Task: estimate the one-shot HSE06 on r2SCAN+rVV10 orbitals and geometries result for a t-Hf<sub>0.5</sub>Zr<sub>0.5</sub>O<sub>2</sub> (100) slab in vacuum (P42/nmc, 12 cation layers) (indexed with a = 3.6 Å, b = 3.6 Å, c = 5.2 Å, alternating Hf/Zr layers, no adsorbates) (remark: not checked against measurements; it may have no barrier to the lower form; only metastable; the k-mesh can miss a band edge).
Answer: ionisation energy (face with the higher vacuum level) 6.88 eV, ionisation energy (face with the lower vacuum level) 6.05 eV, electron affinity (face with the higher vacuum level) 2.30 eV, electron affinity (face with the lower vacuum level) 1.46 eV and calculated band gap (counting any surface states) 4.6 eV

Q: What does optB88-vdW on rev-vdW-DF2 geometries give for an ordered monolayer of the alcohol C18H38O (R-OH → RO* + ½ H2, R = octadecyl) on bare W(110) (4.72 molecules per nm², 1 per cell) (remark: not checked against measurements; noisy by about 0.05 eV)?
A: The work function of the uncoated surface is 5.07 eV.